Within DFT (r2SCAN), a (100) slab of V$_{3}$Mo (Immm, no. 71) (9.0 Å thick film) is found to have a calculated band gap E$_{g}$ of 0.00 eV.